First-principles data

We ran TPSS on Ir2Ni2SiGe3 [Pm] (at 4 GPa) (remark: doubtful: the k-mesh, or the interpolation on it, may be too coarse) and found that its mean density of states in a window of roughly ±0.2 eV centred on E<sub>F</sub> is 0.317 states/eV per atom.

We ran DFT-PBEsol on Fe<sub>3</sub>Co<sub>2</sub>Pt [P-3m1] (lattice fixed to that of Fe<sub>3</sub>Co<sub>2</sub>Ni) and found that its mean density of states in a window of roughly ±0.2 eV centred on E<sub>F</sub> is 1.056 states/eV per atom, its spin polarization P close to the Fermi level is -72.87 % and its largest atomic spin magnetic moment is 2.715 μB.

When Ta<sub>4</sub>WC<sub>5</sub> [R-3m] ((0001)-plane biaxial strain: +0.75%) is calculated with DFT-r2SCAN, the mean density of states in a window of roughly ±0.2 eV centred on E<sub>F</sub> is 0.336 states/eV per atom, the ΔE vs. the undeformed cell is 2.223 meV atom⁻¹ and the average in-plane stress (tensile positive) is 4.539 GPa.

We ran r2SCAN+rVV10 on ScInSiS [P3m1] (remark: doubtful) and found that its mean density of states in a window of roughly ±0.2 eV centred on E<sub>F</sub> is 0.155 states/eV per atom.

When AuSbO<sub>2</sub> [R-3m] (under 5 GPa) is calculated with DFT-PBEsol (remark: doubtful), the mean density of states in a window of roughly ±0.2 eV centred on E<sub>F</sub> is 0.088 states/eV per atom.

We ran DFT (LDA) on PtCu<sub>3</sub> [R-3m] and found that its mean density of states in a window of roughly ±0.2 eV centred on E<sub>F</sub> is 0.334 states/eV per atom and its avg. Fermi velocity v<sub>F</sub> is 8.665 10⁵ m/s.

When ε-Ag<sub>3</sub>Sn (under biaxial strain of +4.5% in the (010) plane, other dimensions fixed) is calculated with DFT-PBEsol, the mean density of states in a window of roughly ±0.2 eV centred on E<sub>F</sub> is 0.290 states/eV per atom and the average in-plane stress (tensile positive) is 7.475 GPa.

We ran RPBE on Ti<sub>3</sub>WSi<sub>4</sub> [Pmmm] and found that its mean density of states in a window of roughly ±0.2 eV centred on E<sub>F</sub> is 0.543 states/eV per atom.

We ran DFT-PBE on Hf3Zr2C5 [C2/m] (+1.6% uniaxial strain along [001], other dimensions held) and found that its mean density of states in a window of roughly ±0.2 eV centred on E<sub>F</sub> is 0.146 states/eV per atom, its ΔE vs. the undeformed cell is 4.422 meV atom⁻¹ and its uniaxial stress (tension positive) is 7.026 GPa.

When a sheet of HfSnS2Se2 (on the lattice of HfTiS2Se2) is calculated with revPBE, the mean density of states in a window of roughly ±0.2 eV centred on E<sub>F</sub> is 0.170 states/eV per atom.

We ran DFT-PBEsol on Nb<sub>2</sub>C [P-3m1] (under uniaxial strain of +0.75% in the [11-20] direction) and found that its mean density of states in a window of roughly ±0.2 eV centred on E<sub>F</sub> is 0.453 states/eV per atom.

When Al<sub>3</sub>NAsSb [P3m1] is calculated with DFT-PBEsol, the mean density of states in a window of roughly ±0.2 eV centred on E<sub>F</sub> is 0.229 states/eV per atom.

We ran rVV10 on TiMoTe<sub>4</sub> [P-6m2] (under biaxial strain of +2.4% in the (0001) plane, other dimensions fixed) and found that its mean density of states in a window of roughly ±0.2 eV centred on E<sub>F</sub> is 0.321 states/eV per atom, its ΔE vs. the undeformed cell is 11.30 meV atom⁻¹ and its average in-plane stress (tensile positive) is 2.734 GPa.

When PtLiSi [F-43m] is calculated with AM05, the mean density of states in a window of roughly ±0.2 eV centred on E<sub>F</sub> is 0.436 states/eV per atom and the avg. Fermi velocity v<sub>F</sub> is 8.393 10⁵ m/s.

When Sc<sub>3</sub>Ta<sub>3</sub>Bi<sub>2</sub> [Amm2] (under 2 GPa) is calculated with DFT-PBE, the mean density of states in a window of roughly ±0.2 eV centred on E<sub>F</sub> is 0.988 states/eV per atom.

When Ti<sub>2</sub>WN<sub>3</sub> [P-3m1] is calculated with AM05, the mean density of states in a window of roughly ±0.2 eV centred on E<sub>F</sub> is 0.467 states/eV per atom.